DFT results

trigonal ScGe2SbTe5 (P3m1, trigonal), lithium substituting for germanium (site 1 of 2), 25% Li doping | DFT (LDA) | calculated energy separation between the highest filled and lowest empty states 0.000 eV | calculated largest Eg near the Fermi energy 0.321 eV
monoclinic Ca2AuN (P2_1/m, monoclinic), oxygen substituting for nitrogen, substitution level 1/8 | DFT (LDA) | calculated energy separation between the highest filled and lowest empty states 0.000 eV
rhombohedral Ti2Ni2AlSb (R3m, rhombohedral), neutral nickel-site vacancy (next to 3 Al, 1 Sb and 4 Ti), supercell size: 24 atoms | DFT (LDA) | calculated energy separation between the highest filled and lowest empty states 0.089 eV
orthorhombic CdHgSe2 (Pmn2_1, orthorhombic), bismuth substituting for selenium (next to 1 Cd and 3 Hg), 6.25% Bi doping | DFT-r2SCAN | calculated energy separation between the highest filled and lowest empty states 0.000 eV
rhombohedral PbCdSeTe (R3m, rhombohedral), antimony substituting for tellurium, ε_biaxial = +3%, strain plane (0001) in the ordered-cell basis, doping level 1/7 | DFT-PBE | calculated energy separation between the highest filled and lowest empty states 0.000 eV
2H-tungsten disulfide, chlorine substituting for sulfur, doped at 1 in 16, biaxially strained by +3% in the (0001) plane | PBE+D3(BJ) | calculated energy separation between the highest filled and lowest empty states 0.000 eV
orthorhombic PbSnSSe (Pmm2, orthorhombic) | DFT-PBE | calculated energy separation between the highest filled and lowest empty states 0.021 eV
InGaO2, Cd substituting for In in a sheet, 25% Cd | DFT-HSE06 | calculated energy separation between the highest filled and lowest empty states 0.000 eV
hexagonal GeSb4Te7 (P-3m1) | rev-vdW-DF2 | calculated energy separation between the highest filled and lowest empty states 0.113 eV
Cs2ClBr (R-3m), S substituting for Br, 1 in 7 | PBE0 | calculated energy separation between the highest filled and lowest empty states 2.751 eV | net spin magnetic moment per cell 1 μB | maximum local spin moment 0.510 μB
trigonal In2Ga6Te3Se5 (P3m1, trigonal), tin substituting for gallium (site 1 of 6), 5.56% Sn doping | PBE+rVV10L | calculated energy separation between the highest filled and lowest empty states 0.000 eV
monoclinic In5P3Sb2 (Cm, monoclinic) | r2SCAN+D3(BJ) | calculated energy separation between the highest filled and lowest empty states 0.051 eV